Simulation summary

compound	system	functional	mean density of states in a window of roughly ±0.4 eV centred on E_F [states/eV per atom]	total spin magnetic moment of the cell [Bohr magnetons]	highest spin magnetic moment among all atomic sites [Bohr magnetons]
OsO2Cl2	Se dopant on a Cl site (SeCl) in a sheet, 1 in 8	LDA	0.579	0.003	0.001